Computed values

Crystal, System, Functional, Remark, Atomic spin population (Voronoi partitioning) [electrons]
m-HfO2, "N-In pair (N_O–In_Hf), charge -1, spin 1/2, on the O site with 3 Hf at a mean 2.08 Å, about C1 symmetry, nucleus: Hf with 6 O at 2.04 to 2.25 Å and 1 N at 2.16 Å, 2.16 Å from the atom with the most spin", DD-PBE0 on HSE06 geometries, this charge is never the stable one, -0.005